Calculated properties

InSn3Ge4 in No. 215 was studied in r2SCAN meta-GGA, where its ρ equals 5.49 g/cm3, its decomposition energy (negative if stable) equals 72 meV per atom, its E_coh per atom equals 3.39 eV per atom and its N(E_F) equals 0.30 per eV per atom.

LiSi8 in No. 215 was studied in r2SCAN meta-GGA, where its ρ equals 2.32 g/cm3, its decomposition energy (negative if stable) equals 113 meV per atom, its E_coh per atom equals 4.26 eV per atom and its N(E_F) equals 0.28 per eV per atom.

Be10P2Se7 in P42/nmc was studied in r2SCAN+rVV10, where its ρ equals 3.85 g/cm3, its decomposition energy (negative if stable) equals 3 meV per atom and its E_coh per atom equals 4.19 eV per atom.

Within r2SCAN+rVV10, Cd2AlCl5 in I222 is found to have a ρ of 2.88 g/cm3, a decomposition energy (negative if stable) of 122 meV per atom and an E_coh per atom of 2.96 eV per atom.

TaRu3C in No. 221 was studied in GGA-PBEsol, where its ρ equals 12.81 g/cm3 and its N(E_F) equals 0.66 per eV per atom.

Within r2SCAN meta-GGA, ScZr2Sn in No. 123 is found to have a ρ of 6.46 g/cm3, a decomposition energy (negative if stable) of 72 meV per atom, an E_coh per atom of 5.06 eV per atom and a N(E_F) of 1.25 per eV per atom.

Within r2SCAN meta-GGA, K2Na4Te5 in No. 71 is found to have a ρ of 3.65 g/cm3, a decomposition energy (negative if stable) of 82 meV per atom and an E_coh per atom of 2.51 eV per atom.

Within r2SCAN meta-GGA, neptunium hexaboride (NpB6) in No. 221 is found to have a ρ of 7.25 g/cm3, a decomposition energy (negative if stable) of -31 meV per atom, an E_coh per atom of 6.40 eV per atom and a N(E_F) of 0.25 per eV per atom.

Within r2SCAN meta-GGA, Tl2Pb2Ge2O7 in No. 164 is found to have a ρ of 7.57 g/cm3, a decomposition energy (negative if stable) of 17 meV per atom and an E_coh per atom of 4.31 eV per atom.

BaTaS3 in No. 194 was studied in r2SCAN+rVV10, where its ρ equals 5.94 g/cm3, its E_coh per atom equals 5.74 eV per atom and its N(E_F) equals 0.225 per eV per atom. Experimentally, BaTaS3 (P63/mmc) has a density of 5.8 g/cm³ (hexagonal, BaVS3 type).

Within rev-vdW-DF2, GeHCl3 in P63 is found to have a ρ of 2.33 g/cm3 and a decomposition energy (negative if stable) of 30 meV per atom.

Within r2SCAN meta-GGA, WMo2Tc in No. 225 is found to have a ρ of 12.77 g/cm3, an E_coh per atom of 6.31 eV per atom and a N(E_F) of 0.977 per eV per atom.

Within r2SCAN meta-GGA, Cs2MgSiO4 in No. 82 is found to have a ρ of 4.58 g/cm3, a decomposition energy (negative if stable) of -26 meV per atom and an E_coh per atom of 5.02 eV per atom.

Within r2SCAN meta-GGA, K3NbS4 in No. 160 is found to have a ρ of 2.40 g/cm3 and an E_coh per atom of 4.03 eV per atom.

Within rev-vdW-DF2, LiBiOI2 in No. 129 is found to have a ρ of 6.13 g/cm3 and a decomposition energy (negative if stable) of 51 meV per atom.

calcium diazide (Ca(N3)2) in No. 70 was studied in r2SCAN meta-GGA, where its ρ equals 2.24 g/cm3, its decomposition energy (negative if stable) equals 86 meV per atom and its E_coh per atom equals 4.60 eV per atom. Experimentally, it has a density of 2.2 g/cm³.